Task: estimate the DFT-HSE06 result for the (101) surface of Ti4NbGe3 (I4/mcm) (9.0 Å film).
Answer: mean density of states in a window of roughly ±0.2 eV centred on EF 0.543 states/eV per atom

Task: estimate the DFT-PBEsol result for a (100)-oriented surface of In3BiSe (No. 11) (13.0 Å film).
Answer: work function φ 4.52 eV

Task: estimate the r2SCAN+SOC result for a neutral platinum monovacancy in SrYPt2Ga2 (No. 12) (24-atom cell, from the pure elements) (remark: doubtful: it includes the strain energy of another functional's geometry).
Answer: E_f 2.63 eV

Task: estimate the r2SCAN+D3(BJ)-ATM result for a neutral aluminum self-interstitial in YAlSn2 (No. 123) (32-atom cell, from the pure elements) (remark: doubtful).
Answer: E_f 1.40 eV

Q: What does DFT-PBEsol give for BaNiGa2 (No. 166)?
A: The average volume per atom is 21.9 Å³/atom.

Q: What does DFT-HSE06 give for the (110) surface of Ru2AuAl3 (P4/mmm) (4.3 Å film)?
A: The work function φ is 4.69 eV.

Task: estimate the DFT-HSE06 result for Li2Ga2SeS3 (No. 5).
Answer: avg. distance from S to its 4 NNs 2.361 Å and avg. distance from Se to its 4 NNs 2.464 Å

Q: What does DFT-PBEsol give for Ba3SrIn4P4 (No. 107)?
A: The enthalpy of formation is -0.68 eV/atom.

Task: estimate the DFT-HSE06 result for a neutral lithium monovacancy (site 6 of 6) in Li6CuB4O10 (No. 1) (42-atom cell).
Answer: calculated HOMO-LUMO energy gap ΔEHL 2.409 eV, net spin magnetisation per cell 1 μB and maximum site-projected spin moment 0.745 μB

Q: What does DFT-PBEsol give for a neutral nickel monovacancy (site 1 of 5) in FeNi5 (No. 38) (36-atom cell)?
A: The mean density of states in a window of roughly ±0.4 eV centred on EF is 1.156 states/eV per atom, the spin polarization around the Fermi energy is -58.47 %, the net spin magnetisation per cell is 34.34 μB and the maximum site-projected spin moment is 2.717 μB.

Task: estimate the r2SCAN+D3(BJ) result for a sulfur-for-bromine substitution (4-fold site) in Cs2Li3Br5 (No. 12) (1 in 15) (remark: doubtful: it includes the strain energy of another functional's geometry).
Answer: substitution energy E_sub 2.90 eV

Task: estimate the SOGGA result for Ca4Cu3AgTe4F4 (I-42m) (remark: doubtful).
Answer: harmonic average of the effective mass of holes over crystal directions 0.441 m0

Q: What does DFT-r2SCAN give for Rb2Cs2Au8As3P (No. 21)?
A: The enthalpy of formation is -0.43 eV/atom.

Q: What does SOGGA11-X give for a titanium-for-bismuth substitution in LaBiAl2O6 (No. 146) (1 in 4)?
A: The calculated HOMO-LUMO energy gap ΔEHL is 5.917 eV, the net spin magnetisation per cell is 1 μB and the maximum site-projected spin moment is 0.904 μB.

Task: estimate the DFT-r2SCAN result for a zinc-for-palladium substitution in Y2CoPdC (No. 123) (1 in 6).
Answer: substitution energy E_sub 0.82 eV

Task: estimate the r2SCAN+rVV10 result for a (110)-oriented surface of Sc5Pd4Zn (No. 123) (4.6 Å film) (remark: doubtful: it includes the strain energy of another functional's geometry).
Answer: surface formation energy 1.47 J m-2

Q: What does DFT-PBEsol give for ScBi2AlO6 (No. 14)?
A: The calculated maximum gap around the Fermi energy is 2.592 eV and the calculated HOMO-LUMO energy gap ΔEHL is 2.592 eV.

Task: estimate the DFT-r2SCAN result for La5YAs6 (No. 12).
Answer: average volume per atom 29.0 Å³/atom

Task: estimate the DFT-r2SCAN result for Pt4Ni3 (No. 146).
Answer: mean density of states in a window of roughly ±0.4 eV centred on EF 1.019 states/eV per atom, spin polarization around the Fermi energy -52.06 % and maximum site-projected spin moment 0.989 μB

Q: What does optPBE-vdW give for a magnesium-for-indium substitution in InGaSe3 (No. 11) (1 in 8)?
A: The substitution energy E_sub is -0.83 eV.

Task: estimate the PET-OMat-S (machine-learned potential) result for a neutral scandium monovacancy in Mg2Sc6C (No. 225) (36-atom cell, from the pure elements).
Answer: E_f 2.14 eV

Task: estimate the DFT-HSE06 result for a (001)-oriented surface of Sc8Ta (No. 139) (6.7 Å film).
Answer: mean density of states in a window of roughly ±0.2 eV centred on EF 1.202 states/eV per atom

Task: estimate the MACE-MPA-0 (machine-learned potential) result for a (10-11)-oriented surface of CaMg2P2O8 (No. 147) (11.5 Å film).
Answer: surface formation energy 0.58 J m-2

Q: What does DFT-r2SCAN give for Cu2InGaTe4 (No. 121)?
A: The a is 6.144 Å and the c is 12.20 Å.